Calculated properties

Compound  Space group  Case  Functional  Remark  Result
cubic Ga₂Sc₆O  Fm3̄m  -  HSE06  -  density of states N(E) averaged over approximately E_F ± 0.4 eV 0.801 states/eV per atom; G_H 44.42 GPa; E_VRH 113.6 GPa; c11 128.7 GPa; c12 64.16 GPa; c44 55.02 GPa
rhombohedral ordered In₀.₂₅Ga₀.₇₅S  R3m  neutral indium on the sulfur site (InS) (site 2 of 4), 32-atom host supercell  r2SCAN+D3(BJ)  doubtful  total magnetic moment per cell 1 μ_B; max. atomic spin moment m_s 0.116 μ_B